First-principles data

Rh2Pd3 (space group R-3m, no. 166), +1.6% uniaxial strain along [1-100] by WC → electronic density of states near the Fermi level (within about 0.2 eV) 1.691 states/eV per atom
CrB-type NbB (space group Cmcm), +0.75% biaxial strain in the (001) plane by AM05 → electronic density of states near the Fermi level (within about 0.2 eV) 0.252 states/eV per atom, average vF 5.780 10⁵ m/s
Cu5Zn4Sn (space group P4/mmm, no. 123) by HISS → electronic density of states near the Fermi level (within about 0.2 eV) 0.212 states/eV per atom
RuPd3Ge4 (space group Pm), +2% biaxial strain in the (001) plane by WC → electronic density of states near the Fermi level (within about 0.2 eV) 0.406 states/eV per atom
ordered Hf0.5Ti0.5Br3 (space group P-31m, no. 162) by PBEsol → electronic density of states near the Fermi level (within about 0.2 eV) 0.730 states/eV per atom, electron spin polarization in an energy window around EF 84.23 %
Pb5Bi2OSe (space group P4/mmm, no. 123), on the lattice of Ba5Bi2OSe by AM05 → electronic density of states near the Fermi level (within about 0.2 eV) 0.215 states/eV per atom
Fe3PtNi4 (space group C2/m, no. 12), -3% biaxial strain in the (010) plane by HSE06 → electronic density of states near the Fermi level (within about 0.2 eV) 0.253 states/eV per atom, electron spin polarization in an energy window around EF -24.72 %, largest local spin magnetic moment μ_spin 3.365 μ_B
MgSc2Rh (space group P4/mmm, no. 123), on the lattice of MgSc2Co by HSEsol → electronic density of states near the Fermi level (within about 0.2 eV) 0.443 states/eV per atom
ScSe3 (space group Cmcm, no. 63), -2.4% uniaxial strain along [010] by SOGGA → electronic density of states near the Fermi level (within about 0.2 eV) 0.215 states/eV per atom
Hf3AuN (space group Pm-3m, no. 221), +1% biaxial strain in the (110) plane by rev-vdW-DF2 → electronic density of states near the Fermi level (within about 0.2 eV) 0.542 states/eV per atom
AgTl5 (space group P4/mmm, no. 123) by r2SCAN → electronic density of states near the Fermi level (within about 0.2 eV) 0.504 states/eV per atom, polycrystalline shear modulus in the Voigt-Reuss-Hill approximation 4.25 GPa, Young's modulus (Voigt–Reuss–Hill average) 12.25 GPa, second-order elastic constant C11 38.92 GPa, second-order elastic constant C12 33.30 GPa, second-order elastic constant C13 32.74 GPa
Os6BSi2 (space group P-62m, no. 189), on the lattice of Fe6BSi2 by AM05 → electronic density of states near the Fermi level (within about 0.2 eV) 0.630 states/eV per atom
Ta5Rh (space group Cmmm, no. 65) by HSE03 → electronic density of states near the Fermi level (within about 0.2 eV) 0.582 states/eV per atom
ZrAu2Al (space group Fm-3m, no. 225) by r2SCAN → electronic density of states near the Fermi level (within about 0.2 eV) 0.322 states/eV per atom, polycrystalline shear modulus in the Voigt-Reuss-Hill approximation 21.31 GPa, Young's modulus (Voigt–Reuss–Hill average) 61.04 GPa, second-order elastic constant C11 164.9 GPa, second-order elastic constant C12 143.2 GPa, second-order elastic constant C44 33.38 GPa
Ba2Al2P2O (space group I4/mmm, no. 139), on the lattice of Ba2Sc2P2O by r2SCAN → electronic density of states near the Fermi level (within about 0.2 eV) 0.378 states/eV per atom
Fe3PtNi2 (space group P3m1, no. 156) by PBEsol → electronic density of states near the Fermi level (within about 0.2 eV) 1.260 states/eV per atom, electron spin polarization in an energy window around EF -69.58 %, largest local spin magnetic moment μ_spin 2.646 μ_B, μ_orb of the most magnetic element 0.074 μ_B
Re8Ge (space group I4/mmm) by LDA → electronic density of states near the Fermi level (within about 0.2 eV) 0.726 states/eV per atom
TiTa4Fe5 (space group P4/mmm, no. 123), +2.4% biaxial strain in the (001) plane by PBEsol (remark: doubtful) → electronic density of states near the Fermi level (within about 0.2 eV) 0.791 states/eV per atom, electron spin polarization in an energy window around EF 69.68 %, strain energy 15.89 meV atom⁻¹
TiMo3W2PtAl (space group Pm, no. 6) by HSE06 → electronic density of states near the Fermi level (within about 0.2 eV) 0.635 states/eV per atom
Hf5TaVC3 (space group P3m1, no. 156) by r2SCAN → electronic density of states near the Fermi level (within about 0.2 eV) 0.390 states/eV per atom, electron spin polarization in an energy window around EF 16.63 %, largest local spin magnetic moment μ_spin 2.080 μ_B
Nb5W4Cr (space group P4/mmm, no. 123) by r²SCAN+rVV10 → electronic density of states near the Fermi level (within about 0.2 eV) 0.734 states/eV per atom
MnFeCo2Ni4 (space group Pmm2, no. 25), -4.5% biaxial strain in the (001) plane by PBEsol → electronic density of states near the Fermi level (within about 0.2 eV) 1.087 states/eV per atom, electron spin polarization in an energy window around EF -3.59 %, largest local spin magnetic moment μ_spin 2.878 μ_B, strain energy 42.93 meV atom⁻¹, half-trace of the in-plane stress tensor (compression negative) -15.80 GPa
Mg2LaNi (space group Cmcm) by revTPSS → electronic density of states near the Fermi level (within about 0.2 eV) 0.617 states/eV per atom
YUBi2 (space group P4/mmm, no. 123) by r2SCAN → electronic density of states near the Fermi level (within about 0.2 eV) 0.522 states/eV per atom, average vF 1.683 10⁵ m/s, electron spin polarization in an energy window around EF 81.50 %, largest local spin magnetic moment μ_spin 2.718 μ_B
Ti3CoPd2Ge3 (space group Amm2, no. 38), +0.5% biaxial strain in the (001) plane by r²SCAN+rVV10 → electronic density of states near the Fermi level (within about 0.2 eV) 0.758 states/eV per atom
Mn4Co3Pt (space group P4/mmm, no. 123) by OFR2 → electronic density of states near the Fermi level (within about 0.2 eV) 0.655 states/eV per atom, electron spin polarization in an energy window around EF 91.37 %, largest local spin magnetic moment μ_spin 3.438 μ_B
Co4RhNi (space group P-6m2, no. 187) by PBEsol+SOC → electronic density of states near the Fermi level (within about 0.2 eV) 1.043 states/eV per atom, largest local spin magnetic moment μ_spin 1.702 μ_B, maximum on-site orbital magnetic moment (absolute value) 0.076 μ_B
TaZnAl2 (space group I4/mmm, no. 139) by BLYP → electronic density of states near the Fermi level (within about 0.2 eV) 0.435 states/eV per atom, average vF 4.558 10⁵ m/s, polycrystalline shear modulus in the Voigt-Reuss-Hill approximation 73.61 GPa, Young's modulus (Voigt–Reuss–Hill average) 181.9 GPa, second-order elastic constant C11 182.5 GPa, second-order elastic constant C12 109.7 GPa
Si2C3 (space group Imma, no. 74), on the lattice of Ge2C3 by HISS → electronic density of states near the Fermi level (within about 0.2 eV) 0.178 states/eV per atom
BF2 (space group P42/mnm, no. 136) by r²SCAN+rVV10 (remark: doubtful: two programs disagree under rev-vdW-DF2) → electronic density of states near the Fermi level (within about 0.2 eV) 0.531 states/eV per atom
VW2Si6 (space group Immm, no. 71), at 4 GPa by PBEsol → electronic density of states near the Fermi level (within about 0.2 eV) 0.297 states/eV per atom
Mn3Pt2Fe3 (space group R-3m, no. 166), at 1.5 GPa by HISS (remark: not the ground state; doubtful: the run may have ended in a false, metastable or unconverged electronic or spin state) → electronic density of states near the Fermi level (within about 0.2 eV) 0.204 states/eV per atom, electron spin polarization in an energy window around EF 14.13 %, largest local spin magnetic moment μ_spin 4.025 μ_B